DFT results

Q: What does WC give for Hg2STe [Pmc21, no. 26]?
A: The volume is 30 Å³ per atom.

Q: What does r2SCAN meta-GGA give for Au2Nb3 [I4/mmm, no. 139] (+1% biaxial strain in the (001) plane)?
A: The strain normal to the (001) plane is -0.929 %.

Q: What does DFT (PBEsol) give for MnCa2S3 [C2/m, no. 12] (at 4 GPa)?
A: The net moment is 0.0 μB per atom.

Task: estimate the r2SCAN meta-GGA result for Al3Cd4AgBa2 [P-4m2, no. 115] (on the lattice of Ba2AgIn4Al3) (remark: doubtful).
Answer: density of states within about 0.2 eV of the Fermi level 0.565 states/eV per atom

Task: estimate the BEEF-vdW result for PbHg3Te4 [P-43m].
Answer: volume 41 Å³ per atom

Q: What does vdW-DF3-opt2 give for Zn4CdSe3Te2 [Cm, no. 8] (+1.6% biaxial strain in the (001) plane, other dimensions held)?
A: The theoretical smallest direct gap is 0.449 eV.

Task: estimate the r2SCAN meta-GGA result for Ni3TiSi2 [C2/m, no. 12] (on the lattice of ZrNi3Si2).
Answer: mean distance to the nearest neighbour 2.320 Å and mean distance from the Ti site to its first shell of neighbours 2.931 Å

Task: estimate the PET-OMat-S (machine-learned potential) result for MgLuCu2 [Fm-3m].
Answer: lowest optical phonon at the zone centre (negative if imaginary) 83.59 cm⁻¹

Q: What does r2SCAN+SOC give for In2BiTe [P4/mmm] (on the lattice of In2BiSe)?
A: The theoretical band gap is 0.0 eV.

Q: What does HSE06 hybrid DFT give for RuSrS3 [Pnma, no. 62]?
A: The net moment is 0.4 μB per atom.

Task: estimate the r2SCAN meta-GGA result for InAgSe2 [R-3m, no. 166] (+1.2% shear strain between [0001] and [11-20]).
Answer: density of states within about 0.2 eV of the Fermi level 0.187 states/eV per atom, mean Fermi velocity 3.423 10⁵ m/s, energy relative to the unstrained cell -0.198 meV/atom and shear stress -0.149 GPa

Task: estimate the r2SCAN meta-GGA result for Ga4K3RbH4 [Pm, no. 6].
Answer: energy of formation -0.2 eV per atom

Q: What does BLYP give for PbGe3O8 [C2/m, no. 12] (-1.6% uniaxial strain along [010])?
A: The theoretical band gap is 0.3 eV.

Q: What does r2SCAN meta-GGA give for TaGa2SbO8 [Cmmm, no. 65] (at 9 GPa)?
A: The theoretical band gap is 2.4 eV.

Task: estimate the DD-RSH-CAM result for Al4CO4 [Cmc21, no. 36] (+6.75% shear strain between [010] and [100]).
Answer: theoretical band gap 6.4 eV

Task: estimate the DFT (PBEsol) result for Ga5P2BiSb2 [R3m].
Answer: energy of formation -0.1 eV per atom